Simulation summary

RPBE on r²SCAN geometries predicts that Os on C's site in TiC (Fm-3m) (rich limits set by the pure elements or spontaneous vacancies, ignoring other compounds) (remark: not checked against measurements) has a heat of solution of bulk osmium at the Ti-rich limit of 6.12 eV and a heat of solution of bulk osmium at the C-rich limit of 6.62 eV.

HSE06 on r²SCAN geometries gives Au_i in amorphous Al₂O₃ (q = +1, midgap Fermi level, mean over the most stable site in each supercell) (remark: not checked against measurements; a learned potential made the glass) a dissolution energy with respect to a free Au atom of -0.46 eV.

r²SCAN gives a single Sn impurity atom in H-free SiOC glass with 9% C (defect charge 0, energetically preferred site of each cell, arithmetic mean over cells) (remark: not checked against measurements; the glass is a bond-switching model) a dissolution energy relative to bulk Sn of 1.06 eV and a dissolution energy with respect to a free Sn atom of -2.07 eV.

r²SCAN gives Mo_i in amorphous Sc₂O₃ (q = +4, midgap Fermi level, mean over the most stable site in each supercell) (remark: not checked against measurements; a learned potential made the glass) a dissolution energy relative to bulk Mo of -0.86 eV and a dissolution energy with respect to a free Mo atom of -6.47 eV.

RPBE on rescaled r²SCAN geometries gives the Nᵢ defect in CoSi (P2₁3) (most favorable position, N surrounded by 2 Si and 3 Co atoms, supplied by NH₃ decomposition with H₂ evolution) (remark: not checked against measurements) an energy of solution ΔE_sol (ZPE not included) of 3.92 eV and a solution energy including r2SCAN zero-point energy of 3.54 eV.

HSE06 on r²SCAN geometries gives an extra Ti atom in FSG dielectric (SiOF) (7% F) (q = +3, midgap Fermi level, mean over the most stable site in each supercell) (remark: not checked against measurements; the glass is a bond-switching model) a dissolution energy with respect to a free Ti atom of -0.78 eV.

optB86b-vdW on r²SCAN geometries gives Cr on Nb's site in Nb2N (P-31m) (remark: not checked against measurements) a defect formation energy of dissolved Cr, chemical potentials fixed by bulk Cr and bulk Nb of 1.51 eV.

PBEsol on r²SCAN geometries predicts that the Ca_Si defect in NiSi₂ (Fm-3m) (chemical potentials bounded by the elemental phases or spontaneous vacancy formation, competing compounds not considered) (remark: not checked against measurements) has a heat of solution of bulk calcium at the Ni-rich limit of 0.64 eV and a heat of solution of bulk calcium at the Si-rich limit of 1.32 eV.

r²SCAN predicts that the Cd_Ti defect in TiB₂ (P6/mmm) (chemical potentials bounded by the elemental phases or spontaneous vacancy formation, competing compounds not considered) (remark: not checked against measurements; may not be converged with the cell's size) has a heat of solution of bulk cadmium at the Ti-rich limit of 6.90 eV and a heat of solution of bulk cadmium at the B-rich limit of 3.54 eV.

optB86b-vdW on r²SCAN geometries gives the Pd_Ni defect in Ni₂Si (Pnma) (most favorable crystallographically distinct site, rich conditions limited only by the pure elements or spontaneous vacancies, no other intermetallics or compounds included) (remark: not checked against measurements) a heat of solution of bulk palladium at the Ni-rich limit of 0.15 eV and a heat of solution of bulk palladium at the Si-rich limit of -0.65 eV.

r²SCAN+rVV10 on rescaled r²SCAN geometries gives the V_Nb–Cl complex in NbB₂ (P6/mmm) (Cl coordination: 10 B + 2 Nb, vacancy E_f included, Cl ref.: HCl with H₂ evolved, Nb ref.: pure element) (remark: not checked against measurements; the real crystal is probably full of vacancies, unlike this ideal one) an energy of solution ΔE_sol (ZPE not included) of 8.41 eV and a solution energy including r2SCAN zero-point energy of 8.41 eV.

r²SCAN+rVV10 on r²SCAN geometries gives an extra Fe atom in organosilicate glass (SiCOH) with two methyl groups to three Si (charge +1, Fermi level at mid-gap, mean over cells' lowest sites) (remark: not checked against measurements; the glass is a bond-switching model) a dissolution energy relative to bulk Fe of 2.94 eV and a dissolution energy with respect to a free Fe atom of -1.95 eV.